Calculated properties

Compound  Space group  experimental value  Method  Result
CoNi4  R-3m  Ni0.8Co0.2 (alloy, fcc, Fm-3m): saturation magnetisation 0.91 T  r2SCAN meta-GGA  max. atomic moment 1.99 μ_B; magnetic polarization J 1.06 T; magnitude of the spin polarization at the Fermi level 76 %; E(lowest non-FM order) − E(FM) 22 meV per magnetic atom
Cr2IrSe5  C2/m  -  r²SCAN+rVV10  mass density 7.23 g/cm^3; decomposition energy (negative if stable) 62 meV/atom; cohesive energy Ec 4.19 eV per atom; DOS at the Fermi level 0.15 per eV per atom
LiFeSeS  Pna21  -  r²SCAN+rVV10  ΔHf -0.85 eV per atom
MgSn3As2Br2  R-3m  -  r²SCAN+rVV10  atomic volume 26.5 Å³ per atom
InPaO4  P2/c  -  r2SCAN meta-GGA  atomic volume 12.8 Å³ per atom
KIn3  I-4m2  -  r2SCAN meta-GGA  atomic volume 34.4 Å³ per atom
Ba2ZnIrO6  R-3m  -  r2SCAN meta-GGA  total magnetic moment per atom 0.00 μB per atom
Zn3ZrS5  C2/m  -  r²SCAN+rVV10  theoretical band gap 1.09 eV